Task: estimate the harmonic transition-state theory on RPBE//rev-vdW-DF2 result for the reaction Ni(CH2CHCH)(Cp)* → Ni(Cp)* + CH2CHCH* on Al/Ni-terminated NiAl(110).
Answer: base-10 logarithm of the forward reaction rate constant in s⁻¹ at 200 °C 11.4, base-10 logarithm of the forward reaction rate constant in s⁻¹ at 300 °C 11.6, base-10 logarithm of the forward reaction rate constant in s⁻¹ at 400 °C 11.7 and log10 of the reverse rate constant in s⁻¹ at 300 °C, per site at unit coverages 9.1

Q: What does harmonic transition-state theory on r2SCAN+rVV10//rev-vdW-DF2 give for the surface reaction AlHF₂_ads → AlHF_ads + F_ads on CoAl(110), Al/Co termination (remark: the same calculation in rev-vdW-DF2 missed its lab check on barriers; the slab's lower magnetic state isn't used)?
A: The base-10 logarithm of the forward reaction rate constant in s⁻¹ at 200 °C is 6.5, the base-10 logarithm of the forward reaction rate constant in s⁻¹ at 300 °C is 7.6, the base-10 logarithm of the forward reaction rate constant in s⁻¹ at 400 °C is 8.5, the log10 of the reverse rate constant in s⁻¹ at 300 °C, per site at unit coverages is 11.9 and the log10 of the reactive sticking coefficient at 300 °C is 0.0.

Q: What does harmonic transition-state theory on RPBE//rev-vdW-DF2 give for the reaction Ru(cyclo[C(C(CH3)2)CHCHC(CH3)CHCH])(tmm)* → Ru(tmm)* + cyclo[C(C(CH3)2)CHCHC(CH3)CHCH]* on Ru(0001) (tmm: trimethylenemethane)?
A: The base-10 logarithm of the forward reaction rate constant in s⁻¹ at 200 °C is 1.4, the base-10 logarithm of the forward reaction rate constant in s⁻¹ at 300 °C is 3.3, the base-10 logarithm of the forward reaction rate constant in s⁻¹ at 400 °C is 4.6 and the log10 of the reverse rate constant in s⁻¹ at 300 °C, per site at unit coverages is 1.0.

Task: estimate the harmonic transition-state theory on optB88-vdW//rev-vdW-DF2 result for CH₃NH₂* → CH₂NH₂* + H* on Si-terminated TiSi(210) (b < c < a) (remark: the same calculation in rev-vdW-DF2 missed its lab check on barriers).
Answer: base-10 logarithm of the forward reaction rate constant in s⁻¹ at 200 °C 0.0, base-10 logarithm of the forward reaction rate constant in s⁻¹ at 300 °C 2.1, base-10 logarithm of the forward reaction rate constant in s⁻¹ at 400 °C 3.7, log10 of the reverse rate constant in s⁻¹ at 300 °C, per site at unit coverages 8.0 and log10 of the reactive sticking coefficient at 300 °C -2.7

Task: estimate the harmonic transition-state theory on optB88-vdW//rev-vdW-DF2 result for *CH₃OH → *CH₂OH + *H on NiSi₂(111) (Si-terminated) (remark: the same calculation in rev-vdW-DF2 missed its lab check on barriers).
Answer: base-10 logarithm of the forward reaction rate constant in s⁻¹ at 200 °C -4.3, base-10 logarithm of the forward reaction rate constant in s⁻¹ at 300 °C -1.4, base-10 logarithm of the forward reaction rate constant in s⁻¹ at 400 °C 0.7, log10 of the reverse rate constant in s⁻¹ at 300 °C, per site at unit coverages -3.6 and log10 of the reactive sticking coefficient at 300 °C -13.6

Task: estimate the harmonic transition-state theory on RPBE//rev-vdW-DF2 result for SiClN(CH₃)₂* → N(CH₃)₂* + SiCl* on Si-terminated CoSi₂(111).
Answer: base-10 logarithm of the forward reaction rate constant in s⁻¹ at 200 °C 9.7, base-10 logarithm of the forward reaction rate constant in s⁻¹ at 300 °C 10.3, base-10 logarithm of the forward reaction rate constant in s⁻¹ at 400 °C 10.7 and log10 of the reverse rate constant in s⁻¹ at 300 °C, per site at unit coverages 10.0

Q: What does harmonic transition-state theory on optB88-vdW//rev-vdW-DF2 give for the reaction Ir(C2H4)(Cp)* → Ir(C2H4)* + (Cp)* on Ir(111) (remark: the same calculation in rev-vdW-DF2 missed its lab check on barriers; the barrier may be far too high, as the path may not begin at the reactant's lowest pose; DFT didn't follow the whole path)?
A: The base-10 logarithm of the forward reaction rate constant in s⁻¹ at 200 °C is 5.3, the base-10 logarithm of the forward reaction rate constant in s⁻¹ at 300 °C is 6.6, the base-10 logarithm of the forward reaction rate constant in s⁻¹ at 400 °C is 7.5 and the log10 of the reverse rate constant in s⁻¹ at 300 °C, per site at unit coverages is 2.8.

Q: What does harmonic transition-state theory on r2SCAN+rVV10//rev-vdW-DF2 give for the surface reaction CH₃_ads → CH₂_ads + H_ads on RhAl(110), Al/Rh termination (remark: the same calculation in rev-vdW-DF2 missed its lab check on barriers)?
A: The base-10 logarithm of the forward reaction rate constant in s⁻¹ at 200 °C is 6.5, the base-10 logarithm of the forward reaction rate constant in s⁻¹ at 300 °C is 7.6, the base-10 logarithm of the forward reaction rate constant in s⁻¹ at 400 °C is 8.4 and the log10 of the reverse rate constant in s⁻¹ at 300 °C, per site at unit coverages is 9.4.

Q: What does harmonic transition-state theory on rev-vdW-DF2 give for surface decomposition of MoO₂Cl₂* to MoOCl₂* + O* on the Si termination of tetragonal-phase MoSi₂(112) (remark: this method missed its lab check on barriers)?
A: The base-10 logarithm of the forward reaction rate constant in s⁻¹ at 200 °C is 8.9, the base-10 logarithm of the forward reaction rate constant in s⁻¹ at 300 °C is 9.6, the base-10 logarithm of the forward reaction rate constant in s⁻¹ at 400 °C is 10.1, the log10 of the reverse rate constant in s⁻¹ at 300 °C, per site at unit coverages is 5.8 and the log10 of the reactive sticking coefficient at 300 °C is 0.0.

Q: What does harmonic transition-state theory on r2SCAN+rVV10//rev-vdW-DF2 give for the reaction Al(CH3)2Cl* → Al(CH3)2* + Cl* on Al-terminated θ-CuAl2(001) precovered with 21.9 Cu per nm² (1.46 nm² cell) (remark: the same calculation in rev-vdW-DF2 missed its lab check on clean surfaces' barriers; the surface itself rearranges; the layer rearranges into a lower form than its reference; an adsorbed state may be short-lived; it may split as it lands; the layer has a lower arrangement that the search missed; the barrier may be too high, as the path starts above the reactants' lowest state; counts from the reactant's rearranged layer; the top may be too high, as its layer is in a higher form than the reactant's; the layer is metastable)?
A: The base-10 logarithm of the forward reaction rate constant in s⁻¹ at 200 °C is 8.0, the base-10 logarithm of the forward reaction rate constant in s⁻¹ at 300 °C is 8.9 and the base-10 logarithm of the forward reaction rate constant in s⁻¹ at 400 °C is 9.5.

Task: estimate the harmonic transition-state theory on RPBE//rev-vdW-DF2 result for the reaction Sc(Me-amd)(Cp)* → Sc(Me-amd)* + (Cp)* on Al/Sc-terminated Al3Sc(111) (Me-amd: N,N'-dimethylacetamidinate) (remark: DFT didn't follow the whole path).
Answer: base-10 logarithm of the forward reaction rate constant in s⁻¹ at 200 °C -0.2, base-10 logarithm of the forward reaction rate constant in s⁻¹ at 300 °C 2.2, base-10 logarithm of the forward reaction rate constant in s⁻¹ at 400 °C 3.8 and log10 of the reverse rate constant in s⁻¹ at 300 °C, per site at unit coverages 7.1

Task: estimate the harmonic transition-state theory on RPBE//rev-vdW-DF2 result for CH₃NC(CH₃)NC* dissociation into CH₃CNCH₃* and CN* on Cu(111).
Answer: base-10 logarithm of the forward reaction rate constant in s⁻¹ at 200 °C -3.3, base-10 logarithm of the forward reaction rate constant in s⁻¹ at 300 °C -0.4, base-10 logarithm of the forward reaction rate constant in s⁻¹ at 400 °C 1.7 and log10 of the reverse rate constant in s⁻¹ at 300 °C, per site at unit coverages -0.1

Task: estimate the harmonic transition-state theory on RPBE//rev-vdW-DF2 result for Ir(CH₂CHCH₂)₂(CH₂CHCH)* → Ir(CH₂CHCH₂)₂* + CH₂CHCH* over the Si-terminated (011) facet of IrSi (b < a < c).
Answer: base-10 logarithm of the forward reaction rate constant in s⁻¹ at 200 °C 0.5, base-10 logarithm of the forward reaction rate constant in s⁻¹ at 300 °C 2.4, base-10 logarithm of the forward reaction rate constant in s⁻¹ at 400 °C 3.7 and log10 of the reverse rate constant in s⁻¹ at 300 °C, per site at unit coverages -2.3

Q: What does harmonic transition-state theory on optB88-vdW//rev-vdW-DF2 give for the dissociation of adsorbed AlCl₂ into adsorbed AlCl and Cl on Mo(111) (remark: the same calculation in rev-vdW-DF2 missed its lab check on barriers)?
A: The base-10 logarithm of the forward reaction rate constant in s⁻¹ at 200 °C is 11.2, the base-10 logarithm of the forward reaction rate constant in s⁻¹ at 300 °C is 11.4, the base-10 logarithm of the forward reaction rate constant in s⁻¹ at 400 °C is 11.6 and the log10 of the reverse rate constant in s⁻¹ at 300 °C, per site at unit coverages is 8.7.

Task: estimate the harmonic transition-state theory on r2SCAN+rVV10//rev-vdW-DF2 result for SiH₃SiHSiH₃* → SiH₃SiH* + SiH₃* over the Si-terminated (011) facet of PtSi (b < a < c) (remark: the same calculation in rev-vdW-DF2 missed its lab check on barriers; an earlier saddle may be higher).
Answer: base-10 logarithm of the forward reaction rate constant in s⁻¹ at 200 °C 4.3, base-10 logarithm of the forward reaction rate constant in s⁻¹ at 300 °C 5.7, base-10 logarithm of the forward reaction rate constant in s⁻¹ at 400 °C 6.6 and log10 of the reverse rate constant in s⁻¹ at 300 °C, per site at unit coverages 1.7

Q: What does harmonic transition-state theory on r2SCAN+rVV10//rev-vdW-DF2 give for Al(C₂H₅)₂* + RuCl₄* → Al(C₂H₅)₂Cl* + RuCl₃* on RuAl(100) (Al termination) (remark: the same calculation in rev-vdW-DF2 missed its lab check on barriers)?
A: The log10 of the forward rate constant in s⁻¹ at 200 °C, per site at unit coverages is 9.5, the log10 of the forward rate constant in s⁻¹ at 300 °C, per site at unit coverages is 10.0 and the log10 of the forward rate constant in s⁻¹ at 400 °C, per site at unit coverages is 10.4.

Task: estimate the harmonic transition-state theory on optB88-vdW//rev-vdW-DF2 result for the reaction C2* → 2 C* on Si-terminated MnP-type RhSi(011) (axes b < a < c) (remark: the same calculation in rev-vdW-DF2 missed its lab check on barriers; the surface itself rearranges).
Answer: base-10 logarithm of the forward reaction rate constant in s⁻¹ at 200 °C -14.0, base-10 logarithm of the forward reaction rate constant in s⁻¹ at 300 °C -9.3, base-10 logarithm of the forward reaction rate constant in s⁻¹ at 400 °C -5.9 and log10 of the reverse rate constant in s⁻¹ at 300 °C, per site at unit coverages 2.3

Q: What does harmonic transition-state theory on optB88-vdW//rev-vdW-DF2 give for the surface reaction TiCl₄_ads → TiCl₃_ads + Cl_ads on TiN(100), N/Ti termination (remark: the same calculation in rev-vdW-DF2 missed its lab check on barriers)?
A: The base-10 logarithm of the forward reaction rate constant in s⁻¹ at 200 °C is 0.5, the base-10 logarithm of the forward reaction rate constant in s⁻¹ at 300 °C is 2.8, the base-10 logarithm of the forward reaction rate constant in s⁻¹ at 400 °C is 4.3, the log10 of the reverse rate constant in s⁻¹ at 300 °C, per site at unit coverages is 9.5 and the log10 of the reactive sticking coefficient at 300 °C is 0.0.

Task: estimate the harmonic transition-state theory on rev-vdW-DF2 result for the Ni(PF₃)₄* fragmentation step giving Ni(PF₃)₃* + PF₃* on a NiSi(111) slab with an Ni/Si mixed termination (remark: this method missed its lab check on barriers).
Answer: base-10 logarithm of the forward reaction rate constant in s⁻¹ at 200 °C 1.8, base-10 logarithm of the forward reaction rate constant in s⁻¹ at 300 °C 3.5, base-10 logarithm of the forward reaction rate constant in s⁻¹ at 400 °C 4.6, log10 of the reverse rate constant in s⁻¹ at 300 °C, per site at unit coverages -6.4 and log10 of the reactive sticking coefficient at 300 °C -9.9

Task: estimate the harmonic transition-state theory on r2SCAN+rVV10//rev-vdW-DF2 result for the dissociation of adsorbed CH₂ into adsorbed CH and H on Pt(111) (remark: the same calculation in rev-vdW-DF2 missed its lab check on barriers).
Answer: base-10 logarithm of the forward reaction rate constant in s⁻¹ at 200 °C 13.0, base-10 logarithm of the forward reaction rate constant in s⁻¹ at 300 °C 13.1, base-10 logarithm of the forward reaction rate constant in s⁻¹ at 400 °C 13.1 and log10 of the reverse rate constant in s⁻¹ at 300 °C, per site at unit coverages 5.3

Q: What does harmonic transition-state theory on rev-vdW-DF2 give for the dissociation of adsorbed Rh(CH₂CHCH₂)₃ into adsorbed Rh(CH₂CHCH₂)₂(CH₂CHCH) and H on O-precovered Rh(111) (5.1 O atoms per nm²) (1.57 nm² cell) (remark: this method missed its lab check on clean surfaces' barriers; may be too fast, as any rise to the separated fragments isn't counted)?
A: The base-10 logarithm of the forward reaction rate constant in s⁻¹ at 200 °C is 5.9, the base-10 logarithm of the forward reaction rate constant in s⁻¹ at 300 °C is 7.1 and the base-10 logarithm of the forward reaction rate constant in s⁻¹ at 400 °C is 8.0.

Q: What does harmonic transition-state theory on RPBE//rev-vdW-DF2 give for the reaction CH3C* → CH2C* + H* on Si-terminated ZrSi2(021) (axes c < a < b)?
A: The base-10 logarithm of the forward reaction rate constant in s⁻¹ at 200 °C is 2.3, the base-10 logarithm of the forward reaction rate constant in s⁻¹ at 300 °C is 4.0, the base-10 logarithm of the forward reaction rate constant in s⁻¹ at 400 °C is 5.2 and the log10 of the reverse rate constant in s⁻¹ at 300 °C, per site at unit coverages is 7.3.

Q: What does harmonic transition-state theory on RPBE//rev-vdW-DF2 give for *Ta(CH₃)₂ → *Ta(CH₂)(CH₃) + *H on TaSi₂(101̄2) (Si-terminated) (remark: the barrier may be too low, as DFT didn't follow the whole path)?
A: The base-10 logarithm of the forward reaction rate constant in s⁻¹ at 200 °C is 5.7, the base-10 logarithm of the forward reaction rate constant in s⁻¹ at 300 °C is 7.0, the base-10 logarithm of the forward reaction rate constant in s⁻¹ at 400 °C is 8.0 and the log10 of the reverse rate constant in s⁻¹ at 300 °C, per site at unit coverages is 4.0.

Q: What does harmonic transition-state theory on rev-vdW-DF2 give for RuCl₂(CO)₃(ad) + SiI₃(ad) → RuCl(CO)₃(ad) + SiClI₃(ad) on RuSi(110) (CsCl prototype, Ru/Si termination) (remark: this method missed its lab check on barriers; further bonds break past the saddle)?
A: The log10 of the forward rate constant in s⁻¹ at 200 °C, per site at unit coverages is 1.7, the log10 of the forward rate constant in s⁻¹ at 300 °C, per site at unit coverages is 3.8, the log10 of the forward rate constant in s⁻¹ at 400 °C, per site at unit coverages is 5.3 and the log10 of the reverse rate constant in s⁻¹ at 300 °C, per site at unit coverages is 13.1.